First-principles data

1. Ta$_{2}$MoN$_{3}$ in Pmc2$_{1}$: r²SCAN lattice constant a 2.892 Å, lattice constant b 8.934 Å, lattice constant c 5.200 Å
2. Co$_{4}$B$_{6}$O$_{13}$ in I-43m, substitutional Fe impurity at the Co site (FeCo), on 1 of 8 sublattice sites: r²SCAN (remark: not the ground state) lattice constant a 7.472 Å, mean distance from the doped site to its 4 nearest neighbours 1.992 Å, change in volume per atom 0.236 %
3. ZrIrAs in P31m, substitutional Si impurity at the As site (SiAs) (next to 3 Ir and 6 Zr), on 1 of 9 sublattice sites: r²SCAN lattice constant a 6.571 Å, lattice constant c 4.007 Å, mean distance from the doped site to its 9 nearest neighbours 2.667 Å, change in volume per atom -0.371 %
4. HfZr$_{2}$N$_{3}$ in P-6m2: r²SCAN lattice constant a 3.171 Å, lattice constant c 16.41 Å
5. Y$_{2}$NiF$_{8}$ in C2/m: HSE lattice constant a 9.430 Å, lattice constant b 7.050 Å, lattice constant c 4.594 Å
6. A15 Zr$_{3}$Au in Pm-3n, substitutional Cu impurity at the Au site (CuAu), on 1 of 8 sublattice sites: r²SCAN lattice constant a 5.500 Å, mean distance from the doped site to its 12 nearest neighbours 3.062 Å, change in volume per atom -0.415 %
7. Pd$_{5}$Ag$_{4}$Zn in P4/mmm: r²SCAN lattice constant a 2.879 Å, lattice constant c 18.84 Å
8. Nb$_{5}$S$_{4}$ in I4/m: r²SCAN lattice constant a 9.661 Å, lattice constant c 3.334 Å
9. Y$_{4}$SiSeS$_{2}$ in P2/m, substitutional Hf impurity at the Y site (HfY) (next to 3 S, 1 Se and 2 Si), on 1 of 16 sublattice sites: r²SCAN lattice constant a 6.894 Å, lattice constant b 3.990 Å, lattice constant c 6.974 Å, mean distance from the doped site to its 6 nearest neighbours 2.750 Å, change in volume per atom -1.383 %
10. Sr$_{5}$Pt$_{2}$Sn in I4/mcm: r²SCAN lattice constant a 8.251 Å, lattice constant c 15.37 Å
11. La$_{2}$Y$_{2}$Ge$_{2}$O in I4/mmm: r²SCAN lattice constant a 4.571 Å, lattice constant c 16.37 Å
12. TaNb$_{2}$VN$_{4}$ in Pmm2: r²SCAN lattice constant a 2.911 Å, lattice constant b 5.655 Å, lattice constant c 5.017 Å
13. CuWO$_{3}$F$_{2}$ in P2$_{1}$/m, substitutional Fe impurity at the Cu site (FeCu), on 1 of 4 sublattice sites: r²SCAN lattice constant a 3.663 Å, lattice constant b 9.694 Å, lattice constant c 5.238 Å, mean distance from the doped site to its 4 nearest neighbours 1.958 Å, change in volume per atom -1.006 %
14. Rh$_{4}$Co in C2/m: GGA-PBEsol lattice constant a 4.591 Å, lattice constant b 2.647 Å, lattice constant c 10.80 Å, density 12.02 g/cm³, mean distance to the nearest neighbour 2.589 Å, mean distance from Co to its 12 nearest neighbours 2.600 Å
15. D019 MoIr$_{3}$: r²SCAN lattice constant a 5.502 Å, lattice constant c 4.388 Å [measured: a = 5.487, c = 4.385 Å (MgCd3 type)]
16. Cu$_{2}$ZrSSeTe in P-1: r²SCAN lattice constant a 3.955 Å, lattice constant b 7.249 Å, lattice constant c 9.928 Å
17. Mg2ZrSnO6 in R3: r²SCAN lattice constant a 5.260 Å, lattice constant c 14.18 Å
18. TiSnPt$_{2}$Se$_{8}$ in P3m1, substitutional Sb impurity at the Sn site (SbSn), on 1 of 4 sublattice sites: r2SCAN+D3(BJ) lattice constant a 3.714 Å, lattice constant c 22.81 Å, mean distance from the doped site to its 6 nearest neighbours 2.731 Å, change in volume per atom 0.259 %
19. ReW₂S₅Se in Cm: r2SCAN+D3(BJ) lattice constant a 16.79 Å, lattice constant b 3.172 Å, lattice constant c 6.456 Å, density 7.981 g/cm³, mean distance to the nearest neighbour 2.397 Å, β of the conventional cell 106.3 °
20. CdSb2O6 in P-31m, Sn substituting for Sb, 1 in 6: r²SCAN lattice constant a 5.307 Å, lattice constant c 4.770 Å, mean distance from the doped site to its 6 nearest neighbours 2.067 Å, change in volume per atom 0.301 %
21. V2WB6 in P6/mmm: r²SCAN lattice constant a 5.228 Å, lattice constant c 3.091 Å
22. VCr4Al in F-43m: r²SCAN lattice constant a 6.676 Å
23. ordered Ge$_{0.375}$Si$_{0.625}$ in I-42m, substitutional Al impurity at the Ge site (AlGe) (site 1 of 2), on 1 of 24 sublattice sites: r²SCAN lattice constant a 5.522 Å, lattice constant c 11.05 Å, mean distance from the doped site to its 4 nearest neighbours 2.430 Å, change in volume per atom 0.272 %
24. CsMo$_{3}$S$_{3}$ in P6$_{3}$/m, substitutional Ti impurity at the Mo site (TiMo), on 1 of 12 sublattice sites: GGA-PBEsol lattice constant a 9.238 Å, lattice constant c 4.417 Å, mean distance from the doped site to its 10 nearest neighbours 2.649 Å, change in volume per atom 0.192 %